Computed values

* melt-quenched amorphous InGaZnO4 (quench rate 270 K/ps), O atom (bonded to 2 In, 1 Ga and 1 Zn; 3.34 Å from the defect) at an O vacancy (charge +2; the missing O was bonded to 1 In, 2 Ga and 1 Zn; nearest metals Ga at 2.1 Å, In at 2.2 Å, Ga at 2.3 Å, Zn at 2.4 Å and Ga at 3.6 Å): LAK on r²SCAN geometries (remark: such values missed their lab check; a learned potential made the glass) oxygen-17 quadrupolar coupling C_Q 3.25 MHz